Computed values

Formula, Space group, Theory, Result
La4Pd2In5, P2/m, r2SCAN meta-GGA, mean Bader charge on lanthanum atoms 1.37 e; mean Bader charge on palladium atoms -1.17 e; mean Bader charge on indium atoms -0.63 e
Pr2CBr, P63/mmc, r2SCAN meta-GGA, mean Bader charge on praseodymium atoms 1.49 e; mean Bader charge on carbon atoms -2.13 e; mean Bader charge on bromine atoms -0.85 e
intermetallic Co3Ga2Al, P4/mmm, r2SCAN meta-GGA, mean Bader charge on cobalt atoms -0.86 e; mean Bader charge on gallium atoms 0.29 e; mean Bader charge on aluminum atoms 2.01 e
ordered Sr1.5Ca3.5Ag2, C2/m, r2SCAN meta-GGA, mean Bader charge on strontium atoms 1.21 e; mean Bader charge on calcium atoms 0.86 e; mean Bader charge on silver atoms -2.41 e